First-principles data

- Ta3Al2C [#213]: DFT (r2SCAN) mass density 11.50 g/cm^3, E_compound − E_competing phases -3 meV/atom, cohesive energy 6.97 eV/atom, density of states at the Fermi level 0.28 per eV per atom
- YZnGe [P63/mmc]: DFT (r2SCAN) mass density 6.24 g/cm^3, E_compound − E_competing phases -68 meV/atom, cohesive energy 3.93 eV/atom, density of states at the Fermi level 0.18 per eV per atom
- Hg2SeS [P-4m2]: DFT (r2SCAN) mass density 7.67 g/cm^3, E_compound − E_competing phases 24 meV/atom, cohesive energy 1.82 eV/atom, density of states at the Fermi level 0.01 per eV per atom
- BiSc4Te3 [#139]: r2SCAN+rVV10 mass density 6.27 g/cm^3, E_compound − E_competing phases 60 meV/atom, cohesive energy 4.55 eV/atom, density of states at the Fermi level 0.62 per eV per atom
- Ba9Ca3La4Fe8O30 [P1]: r2SCAN+U mass density 5.71 g/cm^3, E_compound − E_competing phases -2 meV/atom
- KTbO2 [#166]: hybrid DFT (HSE06) mass density 5.86 g/cm^3, E_compound − E_competing phases -146 meV/atom [measured: density 5.84 g/cm³ (α-NaFeO2 type, X-ray density)]
- TmNi6Ge6 [#71]: DFT (r2SCAN) mass density 9.07 g/cm^3, E_compound − E_competing phases 58 meV/atom, density of states at the Fermi level 0.28 per eV per atom
- FeSi-type RuGe: DFT (r2SCAN) mass density 10.09 g/cm^3, E_compound − E_competing phases 7 meV/atom, cohesive energy 5.35 eV/atom
- Laves phase CsBi2: r2SCAN+rVV10 mass density 8.05 g/cm^3, E_compound − E_competing phases -42 meV/atom, cohesive energy 2.36 eV/atom, density of states at the Fermi level 0.43 per eV per atom
- PbGeTeO6 [#149]: DFT (r2SCAN) mass density 6.77 g/cm^3, E_compound − E_competing phases -36 meV/atom, cohesive energy 4.33 eV/atom
- Cr4GeS8 [F-43m]: DFT (r2SCAN) mass density 3.71 g/cm^3, E_compound − E_competing phases 19 meV/atom, cohesive energy 4.07 eV/atom
- ScAl3N4 [#8]: DFT (r2SCAN) mass density 3.33 g/cm^3, E_compound − E_competing phases 157 meV/atom, cohesive energy 5.86 eV/atom
- TiV2C [#129]: DFT (PBEsol) mass density 5.70 g/cm^3, E_compound − E_competing phases 50 meV/atom, density of states at the Fermi level 0.95 per eV per atom
- Ca3Mg2Fe(CO3)6 [#2]: r2SCAN+U mass density 3.01 g/cm^3, E_compound − E_competing phases 0 meV/atom
- Cu6Zn3As4S12 [#1]: r2SCAN+rVV10 mass density 4.45 g/cm^3, E_compound − E_competing phases 33 meV/atom, cohesive energy 3.59 eV/atom [measured: Cu6Zn3As4S12 (hexagonal, R3): density 4.38 g/cm³ (calculated from X-ray cell)]
- CsZnI3 [Cmc21]: r2SCAN+rVV10 mass density 4.58 g/cm^3, E_compound − E_competing phases -1 meV/atom, cohesive energy 2.50 eV/atom